{"compound": "CuNbO3", "space_group": "P2_1/c", "method": "DFT (r2SCAN)", "remark": "doubtful", "hole mass (harmonic mean over directions) [m_e]": 2.446}
{"compound": "BaLa2O2", "space_group": "I4/mmm", "system": "(101) surface, 4.1 Å film", "method": "hybrid DFT (HSE06)", "calculated band gap [eV]": 0.26}
{"compound": "FeRhCu2", "space_group": "I-4m2", "system": "(100) surface, 7.3 Å film", "method": "hybrid DFT (HSE06)", "remark": "doubtful: it includes the strain energy of another functional's geometry", "surface energy [J/m²]": 1.82}
{"compound": "langasite-type Ca3Al3Si2NbO14", "system": "Ga replacing Al, 1 out of 6", "method": "hybrid DFT (HSE06)", "calculated widest gap near the Fermi level [eV]": 5.628, "calculated gap between filled and empty levels [eV]": 5.628}
{"compound": "Ra2TlTaO6", "space_group": "Fm-3m", "method": "hybrid DFT (HSE06)", "calculated smallest direct gap [eV]": 3.932}
{"compound": "TaPt2Se5Te", "space_group": "Cm", "method": "DFT (LDA)", "remark": "doubtful: it includes the strain energy of another functional's geometry", "formation energy [eV per atom]": -0.39}
{"compound": "ordered Hf0.4Zr0.2Ti0.4S2", "space_group": "C2/m", "method": "r2SCAN+D3(BJ)", "formation energy [eV per atom]": -1.75}
{"compound": "BaAgHgGa3", "space_group": "P6_3/mmc", "method": "DFT (r2SCAN)", "remark": "doubtful", "energy of mixing from BaAg2Ga3 and BaHg2Ga3 in the P6/mmm structure [meV/atom]": -0.781}